Simulation summary

According to HSEsol, trigonal BaMg2Sb2 (space group #164) has a calculated direct band gap of 2.16 eV, a calculated energy gap including spin-orbit interaction of 1.08 eV, a ρ_calc of 4.51 g/cm³ and an E_compound − E_competing phases of -111 meV per atom. Experiment gives it a density of 4.47 g/cm³ (Al2CaSi2 type, X-ray density).
At the r2SCAN+rVV10 level, orthorhombic Zn2AuSbO6 (space group #53) shows a calculated direct band gap of 1.85 eV.
According to r2SCAN+rVV10, Au3SbSe4 (space group C2/m) (no spin) has a calculated direct band gap of 0.88 eV.
At the r2SCAN+U+rVV10 level, BiV3O6 (space group Pbcm) shows a calculated direct band gap of 0.98 eV.